[r²SCAN on HSE06 geometries] monoclinic hafnium(IV) oxide, Si–Ti complex (Si_Hf–Ti_Hf), charge -1, spin 1/2, about C1 symmetry, nucleus: Si with 4 O at 1.65 to 1.73 Å and 1 Ti at 2.83 Å, part of the defect, 2.83 Å from the atom with the most spin: net spin on the atom (in its Voronoi cell) = 0.002 electrons
[DD-PBE0 on HSE06 geometries] 4H-carborundum (P6_3mc), Si self-interstitial (Si_i), 4H polytype, charge +1, spin 1/2, about C1 symmetry, nucleus: Si with 3 C at 1.84 to 1.86 Å and 6 Si at 2.31 to 2.36 Å, part of the defect, 2.36 Å from the atom with the most spin (remark: this charge is never the stable one; probably depends on the cell's size; sensitive to the k-mesh): net spin on the atom (in its Voronoi cell) = 0.039 electrons
[PBEsol on HSE06 geometries] wurtzite gallium mononitride (P6_3mc), Mn–H complex (Mn_Ga–H_i), charge 0, spin 5/2, about C3v symmetry, nucleus: Mn with 1 H at 1.90 Å and 4 N at 2.00 to 2.46 Å, part of the defect and with the most spin: net spin on the atom (in its Voronoi cell) = 4.150 electrons
[HSE06] zinc-blende GaAs (F-43m), Si on Ga's site next to a vacancy of Ga, charge -1, spin 1/2, about C1 symmetry, nucleus: Ga with 4 As at 2.45 to 2.48 Å, 2.45 Å from the atom with the most spin: net spin on the atom (in its Voronoi cell) = 0.016 electrons, net s spin on the atom (in its PAW sphere) = -0.002 electrons, net p spin on the atom (in its PAW sphere) = 0.005 electrons, net d spin on the atom (in its PAW sphere) = 0.008 electrons
[HSE06] hexagonal lanthanum sesquioxide, Si–vacancy complex (Si_La–Va_O), charge +2, spin 1/2, on the O site with 6 La at a mean 2.73 Å, about Cs symmetry, nucleus: La with 7 O at 2.35 to 2.85 Å, 3.81 Å from the atom with the most spin, mean of 2 alike: net spin on the atom (in its Voronoi cell) = 0.001 electrons
[r²SCAN on HSE06 geometries] diamond cubic elemental silicon, S–Ni complex (S_Si–Ni_i), charge +1, spin 1/2, about C1 symmetry, nucleus: Ni with 1 S at 2.22 Å and 5 Si at 2.28 to 2.57 Å, part of the defect and with the most spin: net spin on the atom (in its Voronoi cell) = 0.190 electrons
[DD-PBE0 on HSE06 geometries] 3C-gallium monophosphide, Ge substituting for P (Ge_P), charge 0, spin 1/2, about C1 symmetry, nucleus: P with 4 Ga at 2.36 to 2.39 Å, 3.81 Å from the atom with the most spin (remark: sensitive to the k-mesh): net spin on the atom (in its Voronoi cell) = 0.047 electrons
[PBEsol on HSE06 geometries] β-trisilicon tetranitride (P6_3/m), Mg–Si complex (Mg_Si–Si_N), charge -2, spin 1/2, on the N site with 3 Si at a mean 1.74 Å, about Cs symmetry, nucleus: Si with 3 N at 1.76 to 1.78 Å and 1 Si at 2.21 Å, 2.21 Å from the atom with the most spin, mean of 2 alike: net spin on the atom (in its Voronoi cell) = 0.038 electrons
[r²SCAN on HSE06 geometries] cubic Y2O3 (Ia-3), interstitial H next to interstitial O, charge 0, spin 1/2, about C1 symmetry, nucleus: Y with 7 O at 2.25 to 2.36 Å, 2.25 Å from the atom with the most spin (remark: this charge is never the stable one): net spin on the atom (in its Voronoi cell) = -0.007 electrons
[PBEsol on HSE06 geometries] rutile tin(IV) oxide (P4_2/mnm), Ga–Zn complex (Ga_Sn–Zn_Sn), charge -2, spin 1/2, about Cs symmetry, nucleus: Sn with 6 O at 1.99 to 2.14 Å, 2.14 Å from the atom with the most spin: net spin on the atom (in its Voronoi cell) = -0.006 electrons
[PBEsol on HSE06 geometries] monoclinic ZrO2 (P21/c), Al on Zr's site next to F on O's site, charge +1, spin 1/2, on the O site with 3 Zr at a mean 2.09 Å, about C1 symmetry, nucleus: F with 2 Zr at 2.22 to 2.23 Å and 1 Al at 2.38 Å, part of the defect, 2.64 Å from the atom with the most spin (remark: a lower, rearranged state exists): net spin on the atom (in its Voronoi cell) = 0.003 electrons
[HSE06] α-aluminum(III) oxide, Ca–Cl complex (Ca_Al–Cl_O), charge +2, spin 1, about C1 symmetry, nucleus: Al with 6 O at 1.80 to 2.11 Å, 5.9 Å from the atom with the most spin: net spin on the atom (in its Voronoi cell) = -0.006 electrons, net s spin on the atom (in its PAW sphere) = -0.003 electrons, net p spin on the atom (in its PAW sphere) = -0.004 electrons